{"formula": "ScFeRh", "sg": "Imma", "case": "-1.5% biaxial strain in the (001) plane", "xc": "GGA-PBE", "maximum first-shell bond length around iron [angstrom]": 2.542, "lattice strain Δd/d_0 of the (001) planes [%]": 1.592}
{"formula": "Fe3CoPt4Ni4", "sg": "Pmm2, no. 25", "case": "uniaxial strain ∥ [100]: +1%", "xc": "GGA-PBE", "maximum first-shell bond length around iron [angstrom]": 2.728, "avg. transverse strain ε_T [%]": -0.359}
{"formula": "Fe2CoNiB4", "sg": "Pm", "case": "-1% biaxial strain in the (001) plane", "xc": "GGA-PBE", "maximum first-shell bond length around iron [angstrom]": 2.138, "lattice strain Δd/d_0 of the (001) planes [%]": 1.274}
{"formula": "MgFeF4", "sg": "Cmmm, no. 65", "case": "uniaxial strain ∥ [001]: -1.5%", "xc": "GGA-PBEsol", "maximum first-shell bond length around iron [angstrom]": 2.083, "avg. transverse strain ε_T [%]": 0.507}
{"formula": "Y3Sc3FeSb2", "sg": "Amm2, no. 38", "xc": "r²SCAN", "maximum first-shell bond length around iron [angstrom]": 2.903}
{"formula": "FeNi7", "sg": "Cmmm, no. 65", "case": "uniaxial strain ∥ [001]: +2.4%", "xc": "GGA-PBEsol", "maximum first-shell bond length around iron [angstrom]": 2.517, "avg. transverse strain ε_T [%]": -0.702}
{"formula": "Fe4Co5Pt", "sg": "Cmmm", "case": "-1% uniaxial strain along [001]", "xc": "GGA-PBEsol", "maximum first-shell bond length around iron [angstrom]": 2.824, "avg. transverse strain ε_T [%]": 0.349}
{"formula": "MnFeCoNi5", "sg": "Pmm2", "xc": "GGA-PBEsol", "maximum first-shell bond length around iron [angstrom]": 2.480}